Computed values

1. MgTl2SnS4 (I-42m), neutral S interstitial, 32-atom cell, from the pure elements: GGA-PBEsol E_form 1.03 eV
2. BiYSe(100) slab (P4/nmm), 8.4 Å film: r²SCAN E_vac − E_CBM 4.01 eV
3. Co3FeSi4 (R3), neutral Si_{Fe}, 32-atom cell: PBEsol+DMFT maximum PM-phase persistent d-shell moment 0.125 μB, largest unscreened (instantaneous) d-shell local moment 1.589 μB
4. NbNaCs2OF5 (I4mm): OFR2 (remark: doubtful: the average over energy may be far from the value at the Fermi level itself, and can even change the other way) density of states N(E) averaged over approximately EF ± 0.4 eV 0.282 states/eV per atom